Task: estimate the GGA-PBEsol result for fcc Ir (Fm-3m) (r2SCAN structure).
Answer: average Fermi velocity 8.53 ×10⁵ m/s

Q: What does GGA-PBEsol give for HfNi3 (R-3m) (r2SCAN structure)?
A: The average Fermi velocity is 4.12 ×10⁵ m/s.

Q: What does LAK give for CuCo2S4 (Fd-3m) (r2SCAN structure)?
A: The average Fermi velocity is 2.92 ×10⁵ m/s.

Task: estimate the LAK result for PPt5Sn (P4/mmm) (r2SCAN structure) (remark: the lattice has imaginary phonons at 295 K in one or more functionals).
Answer: average Fermi velocity 6.26 ×10⁵ m/s

Q: What does r²SCAN give for Cs3Cu8Se6 (C2/m) (r2SCAN structure, axes b < c < a)?
A: The average Fermi velocity is 2.45 ×10⁵ m/s.

Q: What does LAK give for CaIrSi3 (I4mm) (r2SCAN structure)?
A: The average Fermi velocity is 6.39 ×10⁵ m/s.

Q: What does r²SCAN give for Pt5Ga3 (Cmmm) (r2SCAN structure, axes c < a < b) (remark: the lattice has imaginary phonons at 295 K in one or more functionals)?
A: The average Fermi velocity is 7.08 ×10⁵ m/s.

Task: estimate the r2SCAN+SOC result for A15 IrV3 (r2SCAN structure).
Answer: average Fermi velocity 4.27 ×10⁵ m/s

Q: What does r2SCAN+SOC give for Pt2CuIn (P4/mmm) (r2SCAN structure)?
A: The average Fermi velocity is 7.81 ×10⁵ m/s.

Task: estimate the HSE result for fcc H2Nb (r2SCAN structure).
Answer: average Fermi velocity 6.88 ×10⁵ m/s

Task: estimate the HSE result for NbNiP2 (Pnma) (r2SCAN structure, axes b < a < c).
Answer: average Fermi velocity 5.04 ×10⁵ m/s

Task: estimate the r2SCAN+SOC result for Li2CdPb (F-43m) (r2SCAN structure) (remark: the lattice has imaginary phonons at 295 K in one or more functionals).
Answer: average Fermi velocity 7.35 ×10⁵ m/s